Simulation summary

Crystal; Space group; Case; Method; Remark; Substitution energy E_sub [eV]
rhombohedral Y2Rh3Ge; R-3m, no. 166; La-for-Y substitution, 1/8 substitution; DFT-LDA; doubtful: it includes the strain energy of another functional's geometry; 0.3